Simulation summary

Task: estimate the optB88-vdW//rev-vdW-DF2 result for CH$_{2}$C(O)CHC(C)O* → CH$_{2}$C(CH)O* + CCO* on Ru(0001) (remark: the same calculation in rev-vdW-DF2 missed its lab check).
Answer: barrier height from the adsorbed reactant to the transition state 0.91 eV

Q: What does r²SCAN+rVV10//rev-vdW-DF2 give for bond cleavage in MoONCl* yielding MoON* and Cl* on the Mo/N-terminated (001) facet of β-phase Mo$_{2}$N (remark: the same calculation in rev-vdW-DF2 missed its lab check)?
A: The barrier height from the adsorbed reactant to the transition state is 0.58 eV.

Q: What does RPBE//rev-vdW-DF2 give for the reaction CHCCHCH(C)O* → CHCCH* + CCHO* on Mo(111)?
A: The barrier height from the adsorbed reactant to the transition state is 0.63 eV.

Q: What does r²SCAN+rVV10//rev-vdW-DF2 give for surface decomposition of SiHF$_{3}$* to SiHF$_{2}$* + F* on the Si termination of TiSi$_{2}$(111) in the C54 phase (remark: the same calculation in rev-vdW-DF2 missed its lab check; a pose with a barely broken bond is lower; a lower path, on which other bonds change too, may exist)?
A: The barrier height from the adsorbed reactant to the transition state is 1.23 eV.

Task: estimate the RPBE//rev-vdW-DF2 result for CF$_{3}$C(O)$_{2}$CHC(CF$_{3}$)O* → CHC(CF$_{3}$)O* + CF$_{3}$C(O)O* on Rh(211) (remark: the top lies below the separated reactants or products).
Answer: barrier height from the adsorbed reactant to the transition state -0.10 eV

Task: estimate the optB88-vdW//rev-vdW-DF2 result for the reaction Ti(N(CH3)2)2(NH2)(Cp)* → Ti(N(CH3)2)(NH2)(Cp)* + N(CH3)2* on N/Ti-terminated TiN(100) (remark: the same calculation in rev-vdW-DF2 missed its lab check; the barrier may be too low, as DFT didn't follow the whole path).
Answer: barrier height from the adsorbed reactant to the transition state 0.40 eV

Task: estimate the rev-vdW-DF2 result for SiI$_{3}$CH$_{3}$* → SiI$_{2}$CH$_{3}$* + I* on the Si-terminated TaSi$_{2}$(10$\bar{1}$2) surface (remark: this method missed its lab check).
Answer: barrier height from the adsorbed reactant to the transition state 0.29 eV and apparent activation energy relative to the gas-phase reactant -0.38 eV

Q: What does RPBE//rev-vdW-DF2 give for the decomposition of chemisorbed or physisorbed AlClF to surface-bound AlCl and F on Al/Rh-terminated RhAl(110)?
A: The barrier height from the adsorbed reactant to the transition state is 0.78 eV.